Simulation summary

Within HISS, Sr3AsBr3 in Pm-3m is found to have a C44 of 14.73 GPa, a polycrystalline Poisson's ratio ν (Hill average) of 0.235, a longitudinal sound velocity v_l (polycrystalline) of 3.905 km/s, an aggregate shear-wave velocity V_S of 2.299 km/s and a Debye temperature from elastic constants of 232.2 K.